Calculated properties

Calculations on Fe5Ir4 in I4/mmm (+3.6% shear strain between [110] and [001]) with mBEEF (remark: not the ground state) yield a mean density of states in a window of roughly ±0.2 eV centred on EF of 0.961 states/eV per atom, a spin polarization P close to the Fermi level of -3.55 % and a maximum local spin moment of 2.768 μB.
With PET-OMat-S (machine-learned potential), we obtain for AgCu3Al6 in P3m1 a ΔHf of -0.11 eV per atom.
With vdW-DF3-opt1, we obtain for cubic rubidium tantalate a calculated band gap of 2.04 eV.
With r²SCAN, we obtain for SrCF in C2/m (-1.5% biaxial strain in the (001) plane) an effective mass of electrons of 0.87 mₑ.
With vdW-DF-cx, we obtain for PbLaFeSnO6 in Pc (remark: not the ground state) a net spin moment of 0.50 μB per atom.
With HSE06, we obtain for UPt2P2 in P4/nmm a calculated band gap of 0.00 eV.
Calculations on Sc2MnGeO6 in R3 with r²SCAN yield a ΔHf of -2.87 eV per atom.
Calculations on ordered MnSi0.5Ge0.5 in P21 with PBEsol yield a lowest ω_opt(Γ) (< 0 if imaginary) of 154.6 1/cm.